Task: estimate the harmonic transition-state theory on RPBE//rev-vdW-DF2 result for the reaction SiCl4* → SiCl3* + Cl* on Si-terminated NiSi2(111) precovered with 5.2 Cl per nm² (1.15 nm² cell).
Answer: log10 of the reverse rate coefficient in s⁻¹ per surface site at 300 °C, for unit coverages of the reacting species 1.2 and log₁₀ of the reaction probability per gas-surface collision at 300 °C, without blocking by the layer -20.3

Task: estimate the r²SCAN result for the Si_{Ga}–V_{Ga} complex in 3C-GaP (charge -2, Cs symmetry, local vibrational mode: the 4th highest of 4, mostly of atoms other than the defect's Si, in a phonon gap) (remark: its lab check passed, but had no case like this).
Answer: Δω_harm (²⁸Si→³⁰Si at defect Si) -0.3 cm^-1

Q: What does ωB97X-D3(BJ) give for the gas-phase oxidative addition Cu(acac) + HCl → CuH(acac)Cl (acac: acetylacetonate) (remark: a species has a lower, rearranged form; a species is a high-lying triplet, not what would really form)?
A: The distance in the product between the formerly bonded Cl and H atoms is 2.83 angstrom, the Cl–H Mayer bond order in the product (broken bond) is 0.05, the new Cu–Cl bond length in the product is 2.12 angstrom, the Mayer bond order (MBO) of the newly formed Cu–Cl bond in the product is 1.01, the new Cu–H bond length in the product is 1.87 angstrom and the Mayer bond order (MBO) of the newly formed Cu–H bond in the product is 0.31.

Task: estimate the r²SCAN+rVV10//rev-vdW-DF2 result for Al(C2H5)3 adsorbed at 6.6 I nm⁻² precoverage on the Al-terminated γ-TiAl(110) surface (slab area 1.37 × 10⁻¹⁴ cm² per cell) (remark: the same calculation in rev-vdW-DF2 missed its lab check on clean surfaces; the surface itself rearranges; may include a further rebuilding of the surface; the slab's lower magnetic state isn't used).
Answer: ΔE_ads (negative for stable adsorption) -0.77 eV

Task: estimate the r²SCAN result for the N_{O}–Ti_{Mg} complex in rocksalt MgO (in the q = +1 charge state) (remark: such values missed their lab check).
Answer: O 1s ΔBE (initial state, defective minus perfect crystal, 4-atom average at 2.3 Å from the defect center) 1.15 eV, oxygen 1s initial-state chemical shift in binding energy, referenced to the perfect lattice and averaged over the 4 atoms in the lower-valued of 2 distinct sets lying 3.2 Å from the centre of the defect 0.33 eV and initial-state chemical shift of the oxygen 1s binding energy, referenced to the perfect lattice, for the atom with the higher value of 2 distinct kinds lying 3.2 Å from the centre of the defect 0.55 eV

Task: estimate the DD-r²SCAN result for the B_{Si}–Ga_{Si} complex in 4H-SiC [P63mc, #186] (ground-state structure at each charge state q) (remark: the pair may not be bound; not checked against measurements).
Answer: charge-state -2 relaxation volume, Fermi level pinned to the valence band edge -1.3 Å³, charge-state -2 relaxation volume, Fermi level pinned to the conduction band edge -2.3 Å³, gradient of formation energy against tensile biaxial strain, (001) plane, charge -2, p-type limit (E_F at VBM) 102 meV/%, strain sensitivity of the defect formation energy under [100] uniaxial tensile stress, signed minimum over orientations (q = -2, Fermi level at VBM) 35 meV/% and formation energy change per unit tensile strain under [100] uniaxial stress, highest value over orientations, q = -2, E_F at the valence band maximum 46 meV/%

Q: What does r²SCAN give for the (001) face of Ti2N [P42/mnm, #136] (anti-rutile-type structure, 18.1 Å slab, relaxed in the 1×1 cell, cut between atomic planes 1.51 Å apart, with Ti and N outermost on both sides, for the Ti atom 0.04 Å below the outermost atom) (remark: r2SCAN probably overstates the clean faces' magnetism)?
A: The z − z_bulk (z along the outward surface normal) is -0.08 angstrom, the in-plane displacement from the bulk position is 0.15 angstrom, the QTAIM atomic charge is 0.73 e, the nearest Ti–N separation is 1.926 angstrom and the atomic moment μ_at is 0.43 μ_B.

Q: What does rev-vdW-DF2 give for a 4-atom Au cluster on monolayer MoTe2 (unreacted with the surface) (remark: the same calculation in r2SCAN+rVV10 missed its lab check; the flat form isn't level)?
A: The heaped or upright form energy, taken relative to the flat-lying form is -0.29 eV.

Task: estimate the rev-vdW-DF2 result for AlH3(N(CH3)3) adsorbed on Al/Co-terminated CoAl(110) precovered with 6.6 Cl per nm² (slab area 0.91 × 10⁻¹⁴ cm² per cell) (remark: this method missed its lab check on clean surfaces; the layer rearranges into a higher form than its reference, and a lower one may exist).
Answer: ΔE_ads (negative for stable adsorption) -2.75 eV

Q: What does r²SCAN+rVV10 give for Fe_3 cluster on the clean AlN(10-10) surface (not reacted with the substrate) (remark: this method missed its lab check; the heaped form may be barely stable, or a saddle)?
A: The heaped or upright form energy, taken relative to the flat-lying form is 1.15 eV.

Q: What does PBEsol ΔSCF on r²SCAN+rVV10 geometries give for an O atom (bonded to Ru, and to 2 Hf of the surface; one of 2 alike) of intact adsorbed RuO4 on pristine monoclinic HfO2(001) (coverage = 0.95/nm2) (remark: not checked against measurements; the surface is metastable, as it has a lower form; a bond of the surface opens)?
A: The O 1s BE shift (reference: O attached to Ru in RuO4 vapor) is -2.79 eV.

Task: estimate the PBEsol on HSE06 geometries result for the point defect Mo_{C} in diamond (C) (charge -1, spin 1/2, about D2d symmetry, nucleus: C with 4 C at 1.53 to 1.55 Å, 4.38 Å from the atom with the most spin, mean of 4 alike).
Answer: ¹³C isotropic hyperfine parameter a_iso 3.74 MHz, b(¹³C) (where A∥ = a + 2b) 0.26 MHz and integrated spin magnetization in the atom's Voronoi volume 0.001 electrons

Task: estimate the r²SCAN result for Al vacancy diffusion in PtAl2 [Fm-3m, #225] (self-diffusion).
Answer: relaxation volume in the lowest-energy state -5.5 Å³ and relaxation volume at the saddle point -3.8 Å³

Q: What does GGA-PBEsol give for a single Bi adatom on monolayer MoSe2 (remark: the same calculation in r2SCAN+rVV10 missed its lab check on metal adatoms; a closer site of lower spin may have been missed)?
A: The E_b of the adatom relative to the free atom (negative = bound) is -0.353 eV.

Q: What does HSE06 (partly with r²SCAN force constants) + T-matrix and Boltzmann transport give for the point defect C_{N} in wurtzite InN (charge q = 0, spin moment 1 μ_B, orientationally averaged) (remark: the same calculation in r2SCAN missed its lab check; leaves out scattering by the defect's spin or reorientation; rough, as its electronic state depends on the k-points)?
A: The κ_L at room temperature with 1 × 10¹⁷ defects/cm³ is 132 W/(m K), the lattice thermal conductivity κ_L (300 K, 1e18 defects/cm³) is 128 W/(m K), the phonon thermal conductivity at room temperature and a defect density of 1 × 10¹⁹ cm⁻³ is 103 W/(m K), the lattice thermal conductivity at room temperature for a defect concentration of 1 × 10²⁰ cm⁻³ is 48.8 W/(m K) and the phonon heat conductivity for 1 × 10²¹ defects per cubic centimeter at room temperature is 13.1 W/(m K).

Q: What does harmonic transition-state theory on optB88-vdW//rev-vdW-DF2 give for CHCC* → CH* + C2* on Si/Ti-terminated Ti5Si3(0001) (remark: the same calculation in rev-vdW-DF2 missed its lab check on barriers; the program warned about an electronic state)?
A: The log10(k_1/s⁻¹), forward step, T = 200 °C is -1.2, the log10(k_1/s⁻¹), forward step, T = 300 °C is 1.3 and the log10(k_1/s⁻¹), forward step, T = 400 °C is 3.1.

Task: estimate the r²SCAN+rVV10//rev-vdW-DF2 result for the reaction Mo(N(CH3)2)4(NH)* + H* → Mo(N(CH3)2)3(NH)* + HN(CH3)2* on Mo/N-terminated β-Mo2N(001) (remark: this method puts whole depositions too far uphill).
Answer: ΔE_r (each adsorbed species calculated separately) -0.86 eV

Q: What does HSE give for fluorine substituting for oxygen in amorphous gallium zinc oxide with Ga:Zn = 1:2 (remark: a learned potential made the glass; not checked against measurements)?
A: The site-to-site standard deviation of the oxygen vacancy filling energy (from ½F2, charge 0 → +1, E_F at the conduction band minimum) is 0.38 eV and the site-to-site standard deviation of the oxygen vacancy filling energy (from ½F2, charge +2 → +1, E_F at the conduction band minimum) is 0.43 eV.

Task: estimate the r²SCAN result for heavily lead-doped β-Ga2O3 (C2/m) with dopants occupying 8.33% of the gallium sites (3.2×10²¹ atoms/cm³) (periodic supercell, dopant charge state q = 0, site next to 6 O, undoped r2SCAN cell parameters, site point group m, SOC not included) (remark: not checked against measurements; its carriers are neither clearly free nor bound; the conduction band edge is ill-defined).
Answer: doping-induced conduction band edge shift ΔE_c for the lowest split level (majority spin) -1.374 eV, spectral weight of the lowest sublevel of the split conduction band edge (majority spin) 58 %, energy shift upon doping of the second-lowest majority-spin level of the split conduction band minimum 1.059 eV and second-lowest split CB-edge level spectral weight, majority spin 39 %

Q: What does r²SCAN give for N on O's site in bixbyite In2O3 [Ia-3] (net spin 1 μB at charge 0 and 0 μB at charge -1)?
A: The configuration coordinate displacement ΔQ for the 0/-1 transition is 2.32 amu^½ Å and the maximum displacement of any atom between the q = 0 and q = -1 geometries is 0.18 angstrom.

Q: What does DD-PBE0 on HSE06 geometries give for F on O's site next to Si on Hf's site in HfSiO4 [I41/amd] (charge 0, spin 1/2, about C1 symmetry, nucleus: O with 2 Si at 1.66 to 1.70 Å and 1 Hf at 2.30 Å, 1.7 Å from the atom with the most spin)?
A: The isotropic part of the ¹⁷O hyperfine tensor is -55.9 MHz, the electron–nuclear dipolar coupling constant T for ¹⁷O (A∥ = A_iso + 2T) is -7.31 MHz, the ¹⁷O NQCC is -5.00 MHz and the integrated spin magnetization in the atom's Voronoi volume is 0.043 electrons.

Task: estimate the one-shot HSE06 on r²SCAN+rVV10 orbitals and geometries result for a free-standing (101) film of 6 cation layers cut from tetragonal (P42/nmc) HfO2 (indexed on a 3.6 × 3.6 × 5.2 Å cell, with 2 H2O taken up on each face, doped with 2 Y for Hf and 1 O vacancy per 45 Å² cell, dopants in the middle layers) (remark: not checked against measurements; the doped film is only metastable; sensitive to the arrangement of H; the k-mesh can miss a band edge).
Answer: ionization potential, face with the higher vacuum level before doping 7.72 eV, ionisation energy at the face with the lower vacuum level before doping 6.75 eV, electron affinity at the face with the higher pre-doping vacuum level 2.58 eV, electron affinity at the face with the lower vacuum level before doping 1.61 eV and computed electronic band gap (counting any surface states) 5.14 eV

Q: What does r²SCAN+rVV10 give for the reaction Si-Si + H2S → Si-SH + H-Si of one molecule with one Si-Si bond in a-SiC:H with 42 at.% H (modeled as Si40C44H60) (at one 2.21 Å bond picked for a low transition state, with the attacked Si bonded to 1 H, 2 C and 1 Si, and the leaving Si to 3 C and 1 Si at angles of 88°, 100° and 115° to the bond, with the molecule beside it, before it reacts) (remark: the glass is a bond-switching model)?
A: The distance between the attacked and leaving Si atoms is 2.21 angstrom, the r(Si_attacked–S_molecule) is 3.72 angstrom, the S–H distance (S from the molecule, H the transferred atom) is 1.34 angstrom and the Si···H distance (leaving atom to transferred atom) is 4.76 angstrom.

Q: What does HSE give for the point defect Au_{i} in ordered Hf0.5Zr0.5O2 [P-1, #2] (alloy with an ordered atomic arrangement) (remark: a further charge may be stable; a lower state may be missing; the carriers may be the host's own; a charge may not be stable; this method missed its lab check)?
A: The lower limit of the stable charge states is -1 e.

Task: estimate the r²SCAN molecular dynamics result for the recoil ejection of Ti from the surface of TiN(100) with O on N sites, 1.4 per nm², starting from the bare surface (Ti launched straight out along the surface normal, E_recoil = 8.854 eV, 4×Ti-N + 1×Ti-O bonds, 0.20 Å under the highest atom, A = 0.71 nm², T = 0 K, one run).
Answer: restoring force on the titanium atom at t = 9.01 fs 2.10 eV/Å, restoring force on the titanium atom at t = 18.96 fs 3.55 eV/Å, restoring force on the titanium atom at t = 28.37 fs 3.92 eV/Å, restoring force on the titanium atom at t = 42.15 fs 3.11 eV/Å, restoring force on the titanium atom at t = 58.84 fs 1.60 eV/Å and restoring force on the titanium atom at t = 81.29 fs 0.77 eV/Å

Task: estimate the PBEsol on r²SCAN geometries result for interstitial Au in amorphous W36Si14N50 (geometry-optimized from the largest cavities, site average) (remark: not checked against measurements; a learned potential made the glass; the glass settled further at some sites).
Answer: solution energy referenced to bulk Au 1.12 eV

Task: estimate the r²SCAN+rVV10 result for the etch step SOCl2(g) → Cl (on 2 Ga) + SOCl (on 1 Ga and 1 O) (SOCl2 breaking its S-Cl bond) on bare β-Ga2O3(010) (1.37 nm² cell) (remark: the surface is metastable, as it has a lower form; so low a frequency is only rough).
Answer: lower limit for the imaginary reaction-coordinate frequency of the activated complex 71 cm^-1

Task: estimate the HSE06 on r²SCAN geometries result for a Ga atom (bonded to 4 O; 2.82 Å from the defect) at interstitial H (charge -1; as a hydroxyl; nearest metals In at 2.5 Å, In at 2.6 Å, In at 2.7 Å, Ga at 2.8 Å and Ga at 3.1 Å) in amorphous In-Ga mixed oxide with a molar In-to-Ga ratio of 2:1 (remark: such values missed their lab check; a learned potential made the glass; metals trap two of the electrons, and in HSE06 such forms are almost never as stable as charge +1; includes a lasting rearrangement of the glass; the sign means little, as η is near 1).
Answer: ⁷¹Ga quadrupole coupling constant (C_Q) 18.4 MHz

Q: What does RPBE//r²SCAN+rVV10 give for the reaction N-Zr(C5H5)(NMe2)2* + NH3 + NH3 → N-Zr(C5H5)(NH2)(NMe2)* + HNMe2 + NH3 (co-reactant's ligand exchange; following N-H* + ZrCp(NMe2)3 → N-Zr(C5H5)(NMe2)2* + HNMe2; the grafted Zr is bonded to one NH of the surface) on β-phase Si3N4(0001) at coverages of 6.0 NH2 nm⁻² and 6.0 NH nm⁻² (simulation box cross-sectional area: 1.50 nm2) (remark: not checked against measurements)?
A: The co-adsorption energy, both molecules, before reaction (negative = bound) is 0.30 eV, the energy of reaction ΔE_r (reactants and products both separated) is -0.21 eV, the energy of reaction ΔE_r at the most favourable site studied (reactants and products both separated) is -0.50 eV, the energy of reaction with all products still adsorbed, relative to the isolated reactants is 0.51 eV and the desorption energy for both volatile products is -0.72 eV.

Task: estimate the ωB97X-D3(BJ) result for gaseous Sc(CH3C(O)O)Br2.
Answer: electric dipole moment 4.71 D

Q: What does GGA-PBEsol give for planar-constrained hexagonal h-AlN with 16.7% of the cations replaced by Ca and 16.7% by Si (epitaxially strained to the (0001) plane of the wurtzite phase at -2% biaxial strain, single Al32Ca8Si8N48 SQS) (remark: not checked against measurements)?
A: The a-axis lattice constant is 3.124 angstrom and the c is 5.140 angstrom.

Q: What does r²SCAN+rVV10 give for a surface Zr atom (bonded to 6 O, and to O of the adsorbate; 1.3 Å below the adsorbate-free surface's top heavy atom) beside reacted SOCl2 (split into OS (on O and Zr), HCl (with H from the slab, on Zr) and Cl (on Zr)) on hydroxylated (-111) surface of monoclinic ZrO2 with 4.5 bridging OH groups per nm² (coverage = 0.75/nm2) (remark: other products may be lower)?
A: The Zr-O bond length (min) is 2.02 angstrom, the longest Zr-O bond distance is 2.57 angstrom and the Zr(surface)-O(adsorbate) bond distance is 2.25 angstrom.